DFT results

When TaFeGe (space group Pnma) is calculated with GGA-PBEsol, the shear modulus is 101 GPa and the Young's modulus is 264 GPa. When Ti₃Sn (space group Pm3̄n) is calculated with r²SCAN, the density is 5.95 g/cm³, the energy above competing phases is -48 meV/atom, the cohesive energy is 4.67 eV/atom and the states at Fermi level is 0.61 per eV per atom. In experiments on Ti3Sn (P63/mmc), the density is 6 g/cm³.